Computed values

r2SCAN+rVV10 gives the band of the umbrella of CH3 bonded to C (mixed with the wag of CH2 bonded to C and O; 2 modes per cell) at the reacting site after the step O-H* + SiMe3(OEt) → O-SiMe2(OEt)* + CH4 on a-SiO2 with 4.1 surface OH sites per nm² (A_cell = 1.5 nm²) (remark: one small patch, and a learned potential made the glass; the product may have lower forms) a weight of the assigned motion in the band of 48 %.